Formula, Space group, Case, Functional, Remark, Result
ordered Al₁.₅Ga₀.₅O₃, "Cm, #8", "N on the O site (site 3 of 6), 1 out of 24", LAK, doubtful: it includes the strain energy of another functional's geometry, substitution energy 5.73 eV
AlCu₂Ag₂, "R3m, #160", -, DFT (PBEsol), -, formation energy 0.02 eV/atom
ordered Ta₀.₅Nb₀.₅, -, "thin (010)-oriented layer, approx. thickness: 14 Å, orientation: {110} (parent cubic basis), substitution: Hf for outermost Nb", DFT (PBEsol), -, mean distance to the nearest neighbour 2.798 Å; height between the outermost atoms 11.69 Å; distance from a replaced site to the nearest atom of the rest of the film 2.837 Å
rock-salt ZrN, Fm-3m, "(001) surface, 13.7 Å film", DFT (PBEsol), -, mean distance to the nearest neighbour 2.220 Å; distance between the film's outermost nuclei 11.48 Å; shortest distance between two atoms 2.126 Å